Crystal & Symmetry & Case & Method & Remark & Work function φ [eV] \\
\hline
CrIr$_2$Rh (100) surface & Ama2 & 8.5 Å film & DFT-r2SCAN & - & 5.06 \\
NbMn$_4$P$_2$ (100) surface & P4$_2$/mnm & 16.7 Å film & DFT-PBEsol & doubtful & 4.21 \\